Computed values

Within RPBE, Mg_3 cluster adsorbed on Ag(111) (lowest form found, unreacted with the surface) (remark: the same calculation in r2SCAN+rVV10 missed its lab check) is found to have an energy gain per atom on clustering of isolated adatoms (positive if clustering is favourable) of 0.17 eV, a dissociation energy for loss of one atom as an isolated adatom of 0.36 eV, an energy per atom relative to the bulk metal of 0.27 eV and an average energy per atom needed to remove all atoms of the cluster from the surface to vacuum as free atoms of 1.06 eV.
Fe 5-atom cluster on α-cristobalite SiO2(101) with 4.9 F per square nanometre (lowest form found, unreacted with the surface) was studied in GGA-PBEsol (remark: the same calculation in r2SCAN+rVV10 missed its lab check; rests on an intact structure that is metastable against reacting with the surface), where its energy gain per atom on clustering of isolated adatoms (positive if clustering is favourable) equals 2.93 eV, its dissociation energy for loss of one atom as an isolated adatom equals 3.79 eV, its energy per atom relative to the bulk metal equals 2.64 eV, its average energy per atom needed to remove all atoms of the cluster from the surface to vacuum as free atoms equals 3.02 eV and its E_3 + E_2 − EN (adsorbed clusters, N the total number of atoms) equals 4.24 eV.
the clean TaC(100) surface with an adsorbed Re_5 cluster (lowest form found, unreacted with the surface) was studied in r2SCAN+rVV10 (remark: this method missed its lab check), where its energy gain per atom on clustering of isolated adatoms (positive if clustering is favourable) equals 1.95 eV, its dissociation energy for loss of one atom as an isolated adatom equals 2.28 eV, its energy per atom relative to the bulk metal equals 1.69 eV, its average energy per atom needed to remove all atoms of the cluster from the surface to vacuum as free atoms equals 6.27 eV and its E_3 + E_2 − EN (adsorbed clusters, N the total number of atoms) equals 3.64 eV.
Within r2SCAN+rVV10, Re_5 cluster adsorbed on Ir(111) (lowest form found, unreacted with the surface) (remark: this method missed its lab check) is found to have an energy gain per atom on clustering of isolated adatoms (positive if clustering is favourable) of 1.01 eV, a dissociation energy for loss of one atom as an isolated adatom of 1.58 eV, an energy per atom relative to the bulk metal of 1.40 eV, an average energy per atom needed to remove all atoms of the cluster from the surface to vacuum as free atoms of 6.56 eV and an E_3 + E_2 − EN (adsorbed clusters, N the total number of atoms) of 2.03 eV.
Within GGA-PBEsol, Au_4 on Mo(110)-(2×1)-O (0.5 ML, threefold hollow sites) (lowest form found, unreacted with the surface) (remark: the same calculation in r2SCAN+rVV10 missed its lab check; a larger cell may hold a lower, longer shape) is found to have an energy gain per atom on clustering of isolated adatoms (positive if clustering is favourable) of 0.05 eV, a dissociation energy for loss of one atom as an isolated adatom of -0.41 eV, an energy per atom relative to the bulk metal of 0.44 eV, an average energy per atom needed to remove all atoms of the cluster from the surface to vacuum as free atoms of 3.29 eV and an E_2 + E_2 − EN (adsorbed clusters, N the total number of atoms) of -0.27 eV.
Within GGA-PBEsol, Ru_2 on H-terminated Si(100)-(2×1), one H per dimer atom (lowest form found, including any reaction with the surface) (remark: the same calculation in r2SCAN+rVV10 missed its lab check; an atom lies within the surface; the lowest form lies wholly beneath the top layer; it reacts with the surface, and a lower structure may well be missing) is found to have an energy gain per atom on clustering of isolated adatoms (positive if clustering is favourable) of 0.44 eV and an energy per atom relative to the bulk metal of 1.05 eV.
tungsten 2-atom cluster on the bare buckled-dimer Si0.5Ge0.5(100) p(2×2) surface (lowest form found, including any reaction with the surface) was studied in GGA-PBEsol (remark: the same calculation in r2SCAN+rVV10 missed its lab check; may include a change of the surface itself; it reacts with the surface, and a lower structure may well be missing), where its energy gain per atom on clustering of isolated adatoms (positive if clustering is favourable) equals 0.68 eV.
Within GGA-PBEsol, a supported Rh_5 cluster on the θ-TaN(0001) surface with a complete NH layer in the next N positions (lowest form found, unreacted with the surface) (remark: the same calculation in r2SCAN+rVV10 missed its lab check; the intact adatom is only metastable; rests on an intact structure that is metastable against reacting with the surface; an idealized termination) is found to have an energy gain per atom on clustering of isolated adatoms (positive if clustering is favourable) of 1.36 eV.
Within rev-vdW-DF2, 2-atom Pd cluster on a free-standing MoS2 monolayer with 1/16 of the top-layer S atoms removed (lowest form found, unreacted with the surface) (remark: the same calculation in r2SCAN+rVV10 missed its lab check; each separated part has a vacancy of its own; the flat form isn't level) is found to have an energy gain per atom on clustering of isolated adatoms (positive if clustering is favourable) of -0.89 eV and a dissociation energy for loss of one atom as an isolated adatom of -1.78 eV.